compound & symmetry & theory & result \\
\hline
Rb2TaSBr5 & I4mm & hybrid DFT (HSE06) & calculated band gap 2.78 eV \\
Nb$_{6}$Pt$_{3}$CuNi$_{2}$ & C2/m, No. 12 & hybrid DFT (HSE06) & V/N 15.1 Å³/atom \\